- Ba2ZrTiO6 (Fm-3m): AM05 electron band mass 0.57 m_e
- orthorhombic PHF2 (P212121, no. 19), +1% biaxial strain in the (001) plane: r2SCAN+D3(BJ) (remark: doubtful) electron band mass 0.80 m_e
- monoclinic ordered SnPtS3.5Se0.5 (Cm, no. 8): PBE electron band mass 0.46 m_e
- monoclinic NbTaO5 (P2/m, no. 10), +1.2% biaxial strain in the (001) plane: optB88-vdW electron band mass 1.37 m_e